Computed values

DFT-r2SCAN run on 2H delafossite copper gallium oxide finished: temperature derivative of the conduction band minimum energy at room temperature without thermal expansion = -0.29 meV/K, zero-point renormalization of the conduction band minimum at fixed lattice parameters = -98 meV, conduction band edge shift at room temperature (fixed lattice) = -154 meV